orthorhombic Au1 In3 Ni2 (Cmmm, orthorhombic) / optB88-vdW / density of states N(E) averaged over approximately EF ± 0.2 eV: 0.519 states/eV per atom
HfTiPtSe6 (P3m1) / HSE06+D3(BJ) / density of states N(E) averaged over approximately EF ± 0.2 eV: 0.088 states/eV per atom
SrLaAuIn (F-43m) / r2SCAN meta-GGA / density of states N(E) averaged over approximately EF ± 0.2 eV: 0.702 states/eV per atom / avg. Fermi velocity vF: 4.497 10⁵ m/s / polarization-averaged intraband plasma energy: 4.446 eV / ρ × λ (directional average): 14.83 10⁻¹⁶ Ω m²
tetragonal Ca1 Ge1 Zn3 (I4mm, tetragonal) / r2SCAN meta-GGA (remark: doubtful: it relaxed to a cell whose proportions differ from the given one's by over 8%) / density of states N(E) averaged over approximately EF ± 0.2 eV: 0.263 states/eV per atom / polarization-averaged intraband plasma energy: 5.443 eV / ρ × λ (directional average): 15.18 10⁻¹⁶ Ω m²
antiperovskite Er3InN / HSE06 hybrid DFT / density of states N(E) averaged over approximately EF ± 0.2 eV: 0.339 states/eV per atom / spin polarisation of the electronic states near the Fermi level: -1.71 % / largest single-site spin moment (m_max): 3.014 μ_B
C15 TaCr2 / DFT (PBEsol) / density of states N(E) averaged over approximately EF ± 0.2 eV: 1.012 states/eV per atom / G_Hill: 83.13 GPa / polycrystalline Young's modulus (Hill): 225.6 GPa / elastic modulus C11: 359.4 GPa / elastic modulus C12: 215.1 GPa / elastic modulus C44: 91.35 GPa
Ag4Cd2InGa (Cmmm) / r2SCAN+SOC / density of states N(E) averaged over approximately EF ± 0.2 eV: 0.251 states/eV per atom
tetragonal Bi1 Sb1 Tl2 (I-42d, tetragonal) / r2SCAN meta-GGA / density of states N(E) averaged over approximately EF ± 0.2 eV: 0.149 states/eV per atom